DFT results

- trigonal CdZn5SeTe5 [P3m1]: PBEsol electron effective mass m* 0.09 m0
- trigonal cadmium zinc sulfide (Cd5ZnS6) [P3m1], (0001) biaxial strain, ε = +1%: HSE06 theoretical lowest direct band-gap energy E_dir 2.366 eV